DFT results

crystal  symmetry  case  functional  remark  result
Sr₃Cu₂Zn₂As₄  No. 164  -  DFT-r2SCAN  -  rms thermal displacement of As atoms parallel to c at 298 K 0.094 Å; √⟨u_⊥c²⟩ of As at 298 K 0.082 Å
AuCd-type MoIr  -  -  DFT-r2SCAN  -  relative change in cell parameter a (%) for a relative volume change of 1% 0.30; axial strain ε_b (%) at a volume strain of 1% 0.34; percent change in lattice parameter c per 1% change in volume 0.36
AlCrSbO6  P42nm  at 600 K  r2SCAN+U  -  median mean free path of heat carriers 20 nm; median speed of heat-carrying phonons 4.2 km s⁻¹; τ_median of heat-conducting phonons 4.2 ps
Ti4N3  R-3m  -  DFT-r2SCAN  without LO-TO splitting  highest phonon wavenumber at q = 0 (without LO–TO splitting) 607 cm^-1
Zr₂Pd₂InSb  No. 122  -  DFT-r2SCAN  -  avg. on-site spring constant k of Zr 156 N/m; avg. on-site spring constant k of Pd 149 N/m; avg. on-site spring constant k of In 135 N/m; avg. on-site spring constant k of Sb 151 N/m
Al₂Si₂O₇  No. 15  at 600 K  DFT-r2SCAN  -  median mean free path of heat carriers 48 nm; median speed of heat-carrying phonons 4.7 km s⁻¹; τ_median of heat-conducting phonons 9.0 ps
Ba₃SrTa₂O₉  No. 164  -  DFT-HSE06  -  high-frequency dielectric constant ε_∞ 3.90; n 1.97; birefringence magnitude 0.053; sub-bandgap reflectance 0.107; α_el 27.4 Å³ per formula unit
BaSr₄Au₂O₈  No. 139  -  DFT-r2SCAN  -  average LO phonon energy 44 meV